Computed values

formula  symmetry  case  theory  theoretical energy gap between occupied and unoccupied states [eV]
In$_4$Al$_3$P$_7$  R3m  neutral vacancy on the In sublattice (site 4 of 4), 42-atom cell  r2SCAN  0.000
Cu$_2$ZnSnS$_4$ (copper zinc tin sulphide)  I$\bar{4}$2m  Cu-site Cd, 1 in 10  r2SCAN+rVV10  0.000